DFT results

## GaCsS2-mC16 (001) surface, 16.6 Å film
PBE results
computed VBM–CBM gap: 2.66 eV

## L12 MnNi3 in Pm-3m, (111) surface, 4.1 Å film
PBEsol results
total magnetic moment per atom: 1.38 μB/atom